compound, symmetry, case, functional, remark, result
ReTa2B2, Pmmn, (001) surface, RPBE, "on (001), next to B and Ta", barrier to splitting adsorbed N2 in RPBE 0.49 eV; energy of N2's fragments side by side in RPBE -3.74 eV
Fe5MnGe3, P-31m, (0001) surface, RPBE, "on (0001), next to Fe, Ge and Mn", barrier to splitting adsorbed N2 in RPBE 2.76 eV; barrier to splitting gaseous N2 in RPBE 2.47 eV; energy of N2's fragments side by side in RPBE 1.87 eV; transition-state energy for splitting N2 in RPBE 2.47 eV
AlCoThH2, P6_3/mmc, (10-12) surface, RPBE, "on (10−12), next to Al, Co and Th", barrier to splitting adsorbed N2 in RPBE 0.58 eV; energy of N2's fragments side by side in RPBE -0.90 eV
CaGdTl2, P4/mmm, (100) surface, RPBE, "on the GdTl side of (100), next to Ca and Gd", barrier to splitting adsorbed N2 in RPBE 0.82 eV; transition-state energy for splitting N2 in RPBE 0.17 eV
Mo2Co3Si, P63/mmc, (11-22) surface, RPBE, "on (11−22), next to Co and Mo", barrier to splitting adsorbed N2 in RPBE 0.58 eV; transition-state energy for splitting N2 in RPBE -0.08 eV; energy of N2's fragments side by side in RPBE -1.54 eV